DFT results

r2SCAN predicts that F6 In1 Ta1 (Fm-3m, #225) has a ΔE_f of -3.10 eV/atom. r²SCAN+rVV10 predicts that a randomly substituted solid solution of Mo(S1−xOx)2 (x = 0.2565) (R3m, #160) has a ΔE_f of -1.22 eV/atom. r²SCAN+rVV10 predicts that a randomly substituted solid solution of CdxSr1−xS (x = 0.938) (P63mc, #186) has a ΔE_f of -0.86 eV/atom. r2SCAN gives a randomly substituted solid solution of Mn3Ag0.75Cu0.25N (Pm-3m, #221) a ΔE_f of -0.32 eV/atom. r2SCAN gives a randomly substituted solid solution of TaxNb1−xGe2 (x = 0.722) (P6222, #180) a ΔE_f of -0.23 eV/atom. r2SCAN predicts that a randomly substituted solid solution of AgInxBi1−xSe2 (x = 0.25) (R-3m, #166) has a ΔE_f of -0.36 eV/atom. r2SCAN gives a randomly substituted solid solution of ZnxSn1−xSe (x = 0.943) (F-43m, #216) a ΔE_f of -0.79 eV/atom. r2SCAN gives tetragonal SrRuO3 (I4/mcm, #140) a ΔE_f of -2.05 eV/atom.